Simulation summary

La3YO6 in P3m1, (0001) biaxial strain, ε = +0.5%; GGA-PBE; atomic volume: 16.0 Å^3/atom